DFT results

GGA-PBE run on Al2SeS in Pmn21 finished: static k value = 9.4
GGA-PBE run on Ga1 In1 O3 in R32, rhombohedral, (10-10) plane strained biaxially by -2.25% finished: static k value = 15.0
GGA-PBEsol run on B1 Be2 Cs1 F2 O3 in R32, rhombohedral finished: static k value = 5.3
GGA-PBE run on titanium orthosilicate in F-43m, cubic, (001) plane strained biaxially by +0.75% finished: static k value = 5.0 [expt.: Ti0.5Si0.5O2 (alloy): static permittivity = 23 (sol-gel film calcined at 600 C, 0.5 kHz to 13 MHz, approximate)]
PBE+D3(BJ) run on Mo1 S2 Se2 W1 in P-6m2, hexagonal (remark: doubtful) finished: static k value = 13.5
GGA-PBE run on carbon in Fd-3m, cubic, (111) plane strained biaxially by -0.75% finished: static k value = 5.8 [expt.: unstrained C (diamond, Fd-3m): static permittivity = 5.5]
GGA-PBEsol run on K1 Li1 Te1 in P4/nmm, tetragonal, (001) plane strained biaxially by +3% finished: static k value = 9.1
r²SCAN run on Co1 Si1 V1 in F-43m, cubic, (001)-plane biaxial strain: +3%, cell clamped out of plane (remark: doubtful) finished: static k value = 42.7